Q: What does r2SCAN+SOC give for a neutral vacancy on the Sn sublattice (V_Sn) (next to 6 S) in a sheet of TaSn₃S₆Se₂ (periodic cell with 36 atoms) (remark: doubtful)?
A: The work function Φ is 6.38 eV.

Task: estimate the DFT-LDA result for a (110) slab of pyrite-type GeN₂ (6.6 Å thick film).
Answer: work function Φ 5.22 eV

Q: What does r2SCAN meta-GGA give for a (110) slab of Y₂Pt₂In₃ in C2/m (11.9 Å thick film)?
A: The work function Φ is 3.45 eV.

Task: estimate the HSE06 hybrid DFT result for a (010) film of Hf2ZrIn3 (about 13 Å thick ({110} on the underlying tetragonal axes), with Sn for the outermost In).
Answer: work function Φ 3.68 eV

Q: What does HSE06 hybrid DFT give for a (001) slab of V₂Rh₃ in Immm (13.7 Å thick film)?
A: The work function Φ is 3.88 eV.

Task: estimate the optPBE-vdW result for a 2D slab of TaMoTe₄.
Answer: work function Φ 5.06 eV

Q: What does r2SCAN meta-GGA give for a (100) slab of TiNb₂Ga₂ (ca. 14 Å thick, in the ordered crystal's own setting, outermost Ga sites occupied by Ge) (remark: doubtful)?
A: The work function Φ is 4.09 eV.

Task: estimate the r2SCAN+SOC result for a (010) slab of Sr₂CaAu in Pnma (10.3 Å thick film).
Answer: work function Φ 2.55 eV

Q: What does r2SCAN meta-GGA give for the (010) surface of NbCoB2 in Pnma (4.7 Å film)?
A: The work function Φ is 4.53 eV.

Q: What does HISS give for a (112̄0) slab of InAu₂Sb in R3̄m (10.4 Å thick film) (remark: doubtful: the cell's symmetry or starting geometry may have kept it from a lower structure)?
A: The work function Φ is 4.62 eV.

Q: What does HSE03 give for the (100) surface of Rh4Ni3Ge in I4/mmm (3.8 Å film) (remark: doubtful)?
A: The work function Φ is 4.75 eV.

Task: estimate the DFT (PBEsol) result for a (100) slab of ordered Zr₀.₅Ti₀.₅Si₂ in Pmma (3.6 Å thick film).
Answer: work function Φ 4.32 eV

Measurements on Cr2N (P-31m) find a work function of 3.45 eV (film, 298 K, ion-plasma coating on steel, glow-discharge cleaned, contact potential difference).
Task: estimate the DFT-LDA result for a (101̄0) slab of beta-Cr₂N (12.3 Å thick film).
Answer: work function Φ 4.22 eV

Task: estimate the v2-sregTM result for a (100) slab of TaPd₈ in I4/mmm (8.2 Å thick film).
Answer: work function Φ 4.78 eV

Q: What does r2SCAN meta-GGA give for a (100) slab of SrPdZnGa₂ in I4̄m2 (6.6 Å thick film)?
A: The work function Φ is 3.52 eV.

Q: What does DFT-LDA give for a (101̄1) slab of Ni₂AuIn₄ in R3̄m (3.6 Å thick film)?
A: The work function Φ is 4.18 eV.

Q: What does HSE06 hybrid DFT give for a (001) slab of ScTaGa in P4/nmm (14.9 Å thick film)?
A: The work function Φ is 3.73 eV.

Task: estimate the DFT-LDA result for a sheet of W2ReS3Se3 in Cm (1 layer) (remark: doubtful).
Answer: work function Φ 3.83 eV

Q: What does r2SCAN meta-GGA give for a (101̄0) slab of YAgSn in P6₃mc (16.2 Å thick film)?
A: The work function Φ is 4.52 eV.

Q: What does DFT-LDA give for the (010) surface of NiV2S4 in C2/m (6.3 Å film)?
A: The work function Φ is 5.28 eV.

Q: What does r2SCAN meta-GGA give for a (110) slab of AuAg₆Zn₂ (ca. 11 Å thick, in the ordered crystal's own setting, outermost Ag sites occupied by Cu) (remark: doubtful: the cells may differ in a second way, such as a distortion that only some of them made, so their differences needn't come from the stated change)?
A: The work function Φ is 4.51 eV.

Task: estimate the r2SCAN meta-GGA result for the (10-10) surface of Mg3Sc3CuGe2 in P-62m (6.0 Å film).
Answer: work function Φ 3.39 eV

Task: estimate the r2SCAN+D3(BJ) result for a (100) slab of V₅Pd in C2/m (8.9 Å thick film).
Answer: work function Φ 4.00 eV

Q: What does HSE06 hybrid DFT give for a (010) slab of W₄Mo₂C₃ in Cm (18.0 Å thick film)?
A: The work function Φ is 4.59 eV.

Task: estimate the MGGAC result for a (101̄0) slab of Mo₂Zn (thickness ≈ 12 Å, indexed as {211} in the underlying cubic cell).
Answer: work function Φ 3.90 eV

Task: estimate the DFT (PBEsol) result for the (010) surface of Sr2Pt2InSn3 in Cm (6.6 Å film).
Answer: work function Φ 3.71 eV

Q: What does DFT (PBEsol) give for a (110) slab of Ca₄ZrPd₅ (~10 Å thick ({110} of the parent cubic lattice), outermost Ca replaced by La)?
A: The work function Φ is 2.93 eV.

Task: estimate the MS0 result for the (100) surface of TaMo in C2/m (4.0 Å film).
Answer: work function Φ 4.15 eV

Task: estimate the DFT (PBEsol) result for the (101) surface of Ba2Cu3BiO6 in P4/mmm (3.7 Å film).
Answer: work function Φ 3.98 eV

Q: What does rev-vdW-DF2 give for a (112̄0) slab of SrCaAu₂Ga₂ in P3̄m1 (6.8 Å thick film)?
A: The work function Φ is 3.64 eV.

Task: estimate the DFT (PBEsol) result for the (010) surface of ZrInSb2 in Amm2 (5.9 Å film).
Answer: work function Φ 4.25 eV

Q: What does HSE06 hybrid DFT give for a (101̄0) slab of MgHf₂Ni₄Al in P3̄m1 (10.7 Å thick film)?
A: The work function Φ is 3.72 eV.